DFT results

Within ωB97M-V/SMD//B3LYP-D4 with no outer waters, the water-solvated [Ru(C2H6O7P2)(H2O)4] complex (octahedral, singlet, ligand bound by 2 phosphoryl O, protonated at alcohol O and phosphoryl O ×2; ligand, in any protonation state: 1-hydroxyethane-1,1-diphosphonate) is found to have a Wiberg bond order from ruthenium to the ligand's phosphoryl O of 0.32, a Ru–O_w Wiberg bond index (min) of 0.27 and a maximum Ru–OH₂ Wiberg bond index of 0.30.